{"compound": "Ti₄CoNiAl₅", "space_group": "Pm, No. 6", "system": "-3% biaxial strain in the (010) plane", "method": "r²SCAN", "longest Ni bond length in the first coordination shell [Å]": 2.548, "strain along the (010) plane normal [%]": 2.708}
{"compound": "TaSiC₂", "space_group": "P3m1, No. 156", "system": "+0.8% biaxial strain in the (0001) plane", "method": "PBEsol", "calculated energy band gap [eV]": 0.00}
{"compound": "Cu₄B₄TeSSe₆", "space_group": "P1, No. 1", "method": "PET-OMAD-S (machine-learned potential)", "compression modulus [GPa]": 95}
{"compound": "LaPbO₂Br", "space_group": "I4mm, No. 107", "method": "SevenNet-l3i5+D3(BJ) (machine-learned potential)", "lowest ω_opt(Γ) (< 0 if imaginary) [cm⁻¹]": 62.97}
{"compound": "MgCoIrSn", "space_group": "F4̄3m, No. 216", "system": "on the lattice of MgRuIrSn", "method": "optB88-vdW", "density of states within about 0.2 eV of the Fermi energy [states/eV per atom]": 0.514, "mean magnitude of the group velocity on the Fermi surface [10⁵ m/s]": 4.211, "spin polarization near the Fermi level [%]": 39.63, "largest on-site spin moment [μB]": 0.544}
{"compound": "CuHg₂InS₄", "space_group": "Cm, No. 8", "system": "-3.6% biaxial strain in the (100) plane, other dimensions held", "method": "r²SCAN", "nearest-neighbor distance averaged over all atoms [Å]": 2.353, "shortest S nearest-neighbour distance [Å]": 2.240, "longest S bond length in the first coordination shell [Å]": 2.588}
{"compound": "InGaAs₂", "space_group": "R3̄m, No. 166", "system": "-0.75% biaxial strain in the (11-20) plane", "method": "CHGNet 0.3.0 (machine-learned potential)", "strain energy [meV per atom]": -4.141, "direction-averaged in-plane stress σip (positive for tension) [GPa]": -1.008}
{"compound": "MoS₂", "space_group": "R3̄m, No. 166", "method": "optB88-vdW", "density of states within about 0.2 eV of the Fermi energy [states/eV per atom]": 0.430, "mean magnitude of the group velocity on the Fermi surface [10⁵ m/s]": 3.705}
{"compound": "Sr2Ti2P2OF2", "space_group": "I4/mmm", "method": "AM05", "remark": "doubtful: it includes the strain energy of another functional's geometry", "ΔHf [eV atom⁻¹]": -2.39}
{"compound": "Y₆ScInN₈", "space_group": "P2/m, No. 10", "system": "+1.6% uniaxial strain along [100], other dimensions held", "method": "GW (G0W0 from PBEsol)", "calculated direct gap Eg,dir [eV]": 1.133}
{"compound": "BaGa2SnO6", "space_group": "P4/mmm", "method": "optB88-vdW", "remark": "doubtful: it includes the strain energy of another functional's geometry", "ΔHf [eV atom⁻¹]": -1.84}
{"compound": "BaSrZn₆In", "space_group": "P3̄m1, No. 164", "system": "P-3m1 order with 0% unlike pairs", "method": "PBEsol", "calculated energy band gap [eV]": 0.00}